Computed values

Rb8Na4BiAs3 (space group Imm2) was studied in HSEsol (remark: doubtful: it includes the strain energy of another functional's geometry), where its energy relative to the composition-weighted average of Rb2NaBi and Rb2NaAs in their P63/mmc forms equals 8.640 meV per atom.

Rb8Na4Bi3As (space group Imm2) was studied in DFT-LDA (remark: doubtful: it includes the strain energy of another functional's geometry), where its energy relative to the composition-weighted average of Rb2NaBi and Rb2NaAs in their P63/mmc forms equals 6.904 meV per atom.